DFT results

r2SCAN+rVV10 gives a vacuum-separated Hf₀.₅Zr₀.₅O₂ (001) slab containing 8 cation planes and constructed from the tetragonal structure (space group P42/nmc) (clean slab, Hf and Zr on alternating planes, indexed to a 3.6 × 3.6 × 5.2 Å bulk cell) (remark: this method missed its lab check) an expansion (+) or contraction (−) of the 1–2 cation layer spacing relative to bulk (numbering starts at the outermost layer, both faces averaged) of 1.9 %, an expansion (+) or contraction (−) of the 2–3 cation layer spacing relative to bulk (numbering starts at the outermost layer, both faces averaged) of 0.9 %, an expansion (+) or contraction (−) of the 3–4 cation layer spacing relative to bulk (numbering starts at the outermost layer, both faces averaged) of 0.4 % and an expansion (+) or contraction (−) of the 4–5 cation layer spacing relative to bulk (numbering starts at the outermost layer, both faces averaged) of 0.3 %.
r2SCAN on HSE06 geometries predicts that the Ge_In–N_O complex in bixbyite indium sesquioxide in Ia-3, cubic (charge +1, spin 1/2, on the In site with 6 O at a mean 2.18 Å, about C1 symmetry, nucleus: N with 1 Ge at 1.96 Å and 3 In at 2.21 to 2.50 Å, part of the defect and with the most spin) (remark: this charge is never the stable one) has a ¹⁴N quadrupole coupling constant e²qQ/h of 4.58 MHz and a spin density integrated over the atom's Voronoi cell of 0.806 electrons.
r2SCAN-D4/SMD//B3LYP-D4 predicts that native-oxide Si-H bond rupture by NH₃ in aqueous media (Si(OSiH₃)₃-H cluster model of the oxide on silicon) (3 added explicit waters, c(etchant) = 1 mol/L, along the associative path) (remark: this method missed its lab check) has a relative Gibbs energy of the pre-reactive complex (25 °C, separated reactants as zero) of 36.0 kJ/mol, a Gibbs energy of the first transition state relative to the separated reactants (Si-N forms and Si-O forms, 25 °C) of 87.4 kJ/mol, a Gibbs energy of the addition intermediate at 25 °C measured from the isolated reactants of 68.4 kJ/mol, a ΔG‡ of TS2 measured from the separated reactants at 25 °C (Si–H scission and 3 H transfers) of 110.3 kJ/mol and a relative free energy of the product complex (PC) at 25 °C, with the sum of the isolated reactants set to zero of -42.3 kJ/mol.
ωB97M-V//ωB97X-D3(BJ) gives the gas-phase dissociative electron attachment e⁻ + (SiH2O)3 → H5O3Si3 (SMILES O1[SiH]O[SiH2]O[SiH2]1) + H⁻ (parent molecule: cyclotrisiloxane) (remark: not checked against measurements) a thermochemical threshold at 0 K of 3.28 eV.
HSE06 on r2SCAN geometries predicts that an O atom (bonded to 4 In; 2.90 Å from the defect) at interstitial H (charge -1; as a hydroxyl; nearest metals In at 2.5 Å, In at 2.8 Å, In at 2.8 Å, Ga at 2.8 Å and Zn at 2.9 Å) in amorphous InGaZnO_x (In/Ga/Zn molar ratio 10/1/1) (remark: such values missed their lab check; a learned potential made the glass; it may ionize in a larger cell; metals trap two of the electrons, and in HSE06 such forms are almost never as stable as charge +1; includes a lasting rearrangement of the glass) has a ¹⁷O quadrupolar coupling constant C_Q of -2.84 MHz.
RPBE//rev-vdW-DF2 gives TiN(100), N/Ti-terminated: CO* → C* + O* (remark: not checked against measurements) a reaction energy relative to isolated adsorbed species, without coadsorbate interactions of 0.78 eV.
r2SCAN+rVV10 predicts that H₂O on clean Ti(0001) (undissociated, 0.84 molecules/nm²) (remark: the slab's magnetism is unchecked; the slab's magnetism is probably much exaggerated; at best metastable, as a reacted form is lower in r2SCAN+rVV10) has a deformation energy of the surface of 0.13 eV, a deformation energy of the adsorbate of 0.01 eV, an interaction energy of the strained adsorbate and surface in the distortion/interaction analysis of -0.84 eV, a dispersion component of the adsorption energy from the nonlocal correlation functional of -0.11 eV, a zero-point vibrational energy difference upon adsorption of 0.06 eV and a largest harmonic wavenumber of the adsorbed species of 3741 cm^-1.
ωB97M-V//ωB97X-D3(BJ) predicts that H atom loss on electron ionization of gaseous C₂F₅CH₂OH leaving a rearranged CF₃CF₂CH₂O⁺ cation and 2 free electrons (parent molecule: 2,2,3,3,3-pentafluoro-1-propanol) has a thermochemical threshold at 0 K of 12.23 eV.
rev-vdW-DF2 gives the Si-terminated tetragonal MoSi₂(112) surface with one Si atom at 2.5 Å depth replaced by I (remark: metastable, as a structure with a displaced host atom lies lower) a vertical position of I above the clean surface's outermost atoms of -2.34 Å, an off-site displacement of I of 0.14 Å, a d_min(I–Mo) of 2.62 Å, a d_min(I–Si) of 2.75 Å, a Bader effective charge of I of -0.28 e and a maximal displacement magnitude among host atoms of 0.54 Å.
HSE06-D3(BJ)//r2SCAN+rVV10 predicts that the reaction [C5H7O2]* + Hf(NO3)4 → NO3* + [C5H7O2]Hf(NO3)3 at a full inhibitor layer of acetylacetone (enol) (bound by Hacac + NH2* → C5H7O2* + NH3; 3.4 per nm²), less one molecule per cell, on a-Si₃N₄ slab terminated by NH₂ (4.3 nm⁻²) and NH (4.3 nm⁻²) (supercell area of 1.16 nm²) (remark: not checked against measurements; from a constrained structure, not a true saddle; its edge-sharing tetrahedra may be unusually reactive; one patch of a glass that a learned potential made; the slab has a lower form) has a transition-state energy referenced to the reactants at infinite separation of 1.42 eV and an energy barrier with respect to the adsorbed state of 2.87 eV.
DFT-PBEsol predicts that the band of the C-H stretch of CH2 bonded to C and N (mixed with the symmetric C-H stretch of CH3 bonded to N; antisymmetric C-H stretch of CH2 bonded to C and N; the lower in wavenumber of 2 such; one mode per cell) at the reacting site after the step Ge-H* + Hf(NEtMe)4 → Ge-Hf(NEtMe)3* + HNEtMe on Ge(100)-(2×1) with the dangling bond of each dimer atom saturated by H (simulation cell of 1.3 nm²) (remark: the product may have lower forms) has a harmonic frequency of 2878 cm^-1.
PW6B95-D3(BJ)//ωB97X-D3(BJ) predicts that the gas-phase ligand exchange Al(CH3CH(CH3)O)(CH3)2 + BH3 → AlH(CH3)2 + BH2OCH(CH3)2 (remark: not checked against measurements) has a ΔH_r(T = 298 K) of -19.6 kJ/mol.
LAK gives fluorite-type NbH2 in Fm-3m (r2SCAN structure) an areal ballistic conductance for transport normal to the (001) plane of 0.958 ×10¹⁵ S/m², an areal ballistic conductance for transport normal to the (110) plane of 0.922 ×10¹⁵ S/m² and an areal ballistic conductance for transport normal to the (111) plane of 0.912 ×10¹⁵ S/m².
PBEsol ΔSCF on r2SCAN+rVV10 geometries predicts that a surface Mo atom (bonded to H, 2 O and 10 Mo; 1.1 Å below the adsorbate-free surface's top heavy atom) beside reacted SiH4 (split into SiH3 (on O) and H (on Mo)) on p(2×1)-O/Mo(110) (0.5 ML, threefold hollow) (areal coverage of 0.89 per square nanometer) (remark: its lab check passed, but had no case like this; other products may be lower) has a Mo 3d5/2 binding energy (referenced to the Fermi level, calibrated to one measured line) of 228.13 eV and a Mo 3d5/2 CLS relative to the substrate component of 0.23 eV.
scalar-relativistic r2SCAN predicts that the Zr + La system (two neutral atoms in free space) (most stable electronic state found) has an E(HOMO) at a distance of 2.4 Å of -3.22 eV.
DFT (r2SCAN) gives Cu impurity at the (20-21) symmetric tilt boundary with [1-210] tilt axis in hexagonal close-packed Ru (areal solute density 1/0.72 nm⁻²) (remark: this method missed its lab check) an energy change on moving the solute from a substitutional site in bulk Ru to the most stable segregation site of -0.58 eV.
PBEsol on r2SCAN geometries gives substitutional Sn on the N site at the (10-10) IDB* in hexagonal gallium(III) nitride in P6₃mc, hexagonal (charge state -1) (remark: not checked against measurements) an E_seg at the site nearest the fault plane, negative for binding of 0.128 eV and a segregation energy at the lowest-energy site near the fault (negative = bound) of -0.016 eV.
r2SCAN+rVV10//rev-vdW-DF2 predicts that the surface reaction CoI₂_ads → CoI_ads + I_ads on CoAl(110), Al/Co termination (remark: this method puts whole depositions too far uphill; the energy of spin polarization is rev-vdW-DF2's; the program warned about an electronic state; the slab's lower magnetic state isn't used) has a reaction energy relative to isolated adsorbed species, without coadsorbate interactions of -0.13 eV.
HSE06 ΔSCF on r2SCAN+rVV10 geometries gives a Cl atom (bonded to Ta, and to In of the surface) of intact adsorbed TaCl5 on OH-terminated amorphous InGaZnO₄ (6.9 OH nm⁻²) (areal coverage of 0.86 per square nanometer) (remark: its lab check passed, but had no case like this; one small patch, and a learned potential made the glass; the surface is metastable, as it has a lower form; at best metastable, as a reacted form is lower; a bond of the surface opens) a Cl 2p3/2 core-electron binding energy (CEBE) from the adsorbate-free substrate's vacuum level on a scale anchored to one measured line of 203.76 eV.
PBE0-D3(BJ)//ωB97X-D3(BJ) gives the gas-phase dissociative ionization e⁻ + GeCl2(NMe2) → GeCl(NMe2)⁺ + Cl + 2 e⁻ (remark: not checked against measurements) a thermochemical threshold at 0 K of 10.35 eV.
r2SCAN with half a core hole predicts that an O atom (neighbours Zn at 1.97 Å (which has 4 O), Zn at 2.01 Å (5 O), Zn at 2.05 Å (5 O), In at 2.10 Å (6 O)) in amorphous In-Ga-Zn oxide (In:Ga:Zn = 1:3:6) (defect-free, quenched sample 1, 1 eV broadening, energy scale calibrated to ZnO's measured peak) (remark: such values missed their lab check; a learned potential made the glass) has a rising-edge energy at 0.25 Mb in the O K-edge absorption spectrum of 531.58 eV, an O K-edge XAS intensity-weighted average energy (IWAE, 528–548 eV) of 538.97 eV, an O K-edge NEXAFS peak position (1st of 3) of 534.7 eV, an O K-edge NEXAFS peak energy (2nd peak out of 3) of 539.8 eV and an O K-edge absorption peak energy (3rd of 3 peaks) of 545.8 eV.
r2SCAN ΔSCF on r2SCAN+rVV10 geometries gives a surface Hf atom (bonded to 3 O and 4 F, and to O of the adsorbate; 2.1 Å below the adsorbate-free surface's top heavy atom) beside intact adsorbed hexafluoroacetylacetone (enol) on fluorinated monoclinic HfO₂(-111) surface (18.3 F/nm²) (areal coverage of 0.76 per square nanometer) (remark: its lab check passed, but had no case like this; the surface is metastable, as it has a lower form; a bond of the surface opens; less sure for a transition metal in a compound) a Hf 4f7/2 CLS relative to the substrate component of 1.10 eV, an initial-state component of the Hf 4f7/2 binding energy shift with respect to the substrate line of 0.91 eV and a final-state contribution to the Hf 4f7/2 core-level shift relative to the substrate peak of 0.19 eV.
DD-r2SCAN gives a vacancy of S next to a vacancy of S in zinc-blende ZnS in F-43m (in its lowest form at each charge) (remark: not checked against measurements) a relaxation volume in charge state -2 with the Fermi level at the valence band maximum of -43.1 Å^3, a relaxation volume for q = -2, E_F at the CBM of -62.8 Å^3, a min. slope of formation energy vs. (001) biaxial tensile strain across orientational variants of the defect, q = -2, E_F = VBM of 142 meV/%, a largest (most positive) strain derivative of the formation energy among defect orientations, (001) biaxial tension, charge state -2, Fermi level at the valence band maximum of 219 meV/%, a strain derivative of the defect formation energy for uniaxial stress along [110] (tensile strain positive), charge state -2, E_F at the VBM, minimum over defect orientations of 35 meV/% and a formation energy change per unit tensile strain under [110] uniaxial stress, highest value over orientations, q = -2, E_F at the valence band maximum of 123 meV/%.
LDA on r2SCAN+rVV10 geometries predicts that a wurtzite ZnO (10-10) slab model (space group P63mc, 6 cation layers, no substrate) (-2% in-plane biaxial strain, unpassivated) (remark: not checked against measurements) has a specific surface energy (mean of both faces, relative to the equally strained crystal) of 1.24 J m-2, an energy relative to the bulk wurtzite (P63mc) phase without strain of 209.0 meV per cation, an energy of the equally strained crystal that it was cut from relative to the bulk wurtzite (P63mc) phase without strain of 0.8 meV per cation and an absolute vacuum-level difference between the two surfaces of 0.02 eV.